crystal	space group	method	hole mass (harmonic mean over directions) [m_e]
InSc2AlN4	P-4m2	DFT (LDA)	5.761